First-principles data

KPaP2 [R-3m] | r2SCAN+rVV10 | mean Bader charge (K) 0.78 e | mean Bader charge (Pa) 2.01 e | mean Bader charge (P) -1.39 e
monoclinic Al11MnSr [C2/m] | r2SCAN | mean Bader charge (Sr) 1.27 e | mean Bader charge (Mn) -0.98 e | mean Bader charge (Al) -0.03 e
orthorhombic Zn2RhBa3 [Pnma] | r2SCAN | mean Bader charge (Ba) 1.01 e | mean Bader charge (Rh) -1.35 e | mean Bader charge (Zn) -0.83 e
Hf5Ru4Al [P4/mmm] | r2SCAN | mean Bader charge (Hf) 1.43 e | mean Bader charge (Ru) -1.60 e | mean Bader charge (Al) -0.73 e
ZrTiFe [Imma] | r2SCAN | mean Bader charge (Zr) 0.97 e | mean Bader charge (Ti) 0.52 e | mean Bader charge (Fe) -1.49 e
rhombohedral CaSr8Ba4 [R-3m] | r2SCAN | mean Bader charge (Ba) 0.36 e | mean Bader charge (Sr) -0.01 e | mean Bader charge (Ca) -1.33 e
La2RhZn5 [Cmcm] | r2SCAN | mean Bader charge (La) 1.44 e | mean Bader charge (Rh) -1.29 e | mean Bader charge (Zn) -0.32 e
cubic K2CsAs [Fm-3m] | r2SCAN+rVV10 | mean Bader charge (Cs) 0.61 e | mean Bader charge (K) 0.71 e | mean Bader charge (As) -2.03 e
rhombohedral Au2RhBa6S [R3] | r2SCAN | mean Bader charge (Ba) 1.09 e | mean Bader charge (Rh) -1.89 e | mean Bader charge (Au) -1.56 e | mean Bader charge (S) -1.54 e
tetragonal ScYCa2 [P4mm] | r2SCAN | mean Bader charge (Ca) 0.95 e
CoAlCr4S8 [F-43m] | r2SCAN | mean Bader charge (Co) 0.78 e | mean Bader charge (Al) 2.34 e | mean Bader charge (Cr) 1.40 e | mean Bader charge (S) -1.09 e
monoclinic Rh2Ni5Cr5 [C2/m] | r2SCAN | mean Bader charge (Cr) 0.68 e | mean Bader charge (Ni) -0.42 e | mean Bader charge (Rh) -0.65 e
triclinic HfCu2RbCl8 [P-1] | r2SCAN+U+rVV10 | mean Bader charge (Rb) 0.89 e | mean Bader charge (Cu) 0.83 e | mean Bader charge (Hf) 2.50 e | mean Bader charge (Cl) -0.63 e
La4MgGa [Pm] | r2SCAN | mean Bader charge (La) 0.45 e | mean Bader charge (Mg) -0.41 e | mean Bader charge (Ga) -1.40 e
KFeS2 [C2/c] | r2SCAN | mean Bader charge (K) 0.85 e | mean Bader charge (Fe) 1.09 e | mean Bader charge (S) -0.97 e
LaIrCuGa5 [Imm2] | r2SCAN | mean Bader charge (La) 1.54 e | mean Bader charge (Ir) -1.48 e | mean Bader charge (Cu) -0.56 e | mean Bader charge (Ga) 0.10 e
La4RuGa3 [Pmm2] | r2SCAN | mean Bader charge (La) 1.16 e | mean Bader charge (Ru) -1.29 e | mean Bader charge (Ga) -1.12 e
tetragonal Cu2Tl3F7 [I4/mmm] | r2SCAN+U | mean Bader charge (Tl) 0.88 e | mean Bader charge (Cu) 1.44 e | mean Bader charge (F) -0.79 e
orthorhombic WTiTlO5F [Ima2] | r2SCAN | mean Bader charge (Tl) 0.86 e | mean Bader charge (Ti) 2.39 e | mean Bader charge (W) 3.16 e | mean Bader charge (O) -1.13 e | mean Bader charge (F) -0.75 e
orthorhombic InRh2Sc6 [Immm] | r2SCAN | mean Bader charge (Sc) 1.22 e | mean Bader charge (Rh) -2.52 e | mean Bader charge (In) -2.29 e
La5Ag5Zn2 [C2/m] | r2SCAN | mean Bader charge (La) 1.34 e | mean Bader charge (Ag) -1.12 e | mean Bader charge (Zn) -0.56 e
CuPd3O8 [C2/m] | r2SCAN+rVV10 | mean Bader charge (Cu) 1.45 e | mean Bader charge (Pd) 1.51 e | mean Bader charge (O) -0.75 e
monoclinic PaMg2Tl3S6 [C2/m] | r2SCAN | mean Bader charge (Tl) 0.61 e | mean Bader charge (Mg) 1.71 e | mean Bader charge (Pa) 2.35 e | mean Bader charge (S) -1.27 e
orthorhombic Pd3RhFe2 [Cmmm] | r2SCAN | mean Bader charge (Fe) 0.75 e | mean Bader charge (Rh) -0.30 e | mean Bader charge (Pd) -0.40 e
tetragonal Y5Ca3 [P4/mmm] | r2SCAN | mean Bader charge (Ca) 0.50 e
rhombohedral ZrP2S6 [R3] | r2SCAN+rVV10 | mean Bader charge (Zr) 2.18 e | mean Bader charge (P) 1.33 e | mean Bader charge (S) -0.81 e
Cu2Au5Zn2 [C2/m] | r2SCAN | mean Bader charge (Cu) 0.34 e | mean Bader charge (Au) -0.39 e | mean Bader charge (Zn) 0.63 e
orthorhombic ScCeSe3 [Cmcm] | r2SCAN | mean Bader charge (Ce) 1.82 e | mean Bader charge (Sc) 1.81 e | mean Bader charge (Se) -1.21 e
VMn [Pm-3m] | r2SCAN | mean Bader charge (V) 0.60 e | mean Bader charge (Mn) -0.60 e
MoPt6Zn [P4/mmm] | r2SCAN | mean Bader charge (Mo) 1.31 e | mean Bader charge (Pt) -0.34 e | mean Bader charge (Zn) 0.76 e
rhombohedral ZnPd2RhSc4 [R-3m] | r2SCAN | mean Bader charge (Sc) 1.57 e | mean Bader charge (Rh) -1.81 e | mean Bader charge (Pd) -1.72 e | mean Bader charge (Zn) -1.02 e
rhombohedral Rh4Hf3Mg [R-3m] | r2SCAN | mean Bader charge (Mg) 1.58 e | mean Bader charge (Hf) 1.67 e | mean Bader charge (Rh) -1.65 e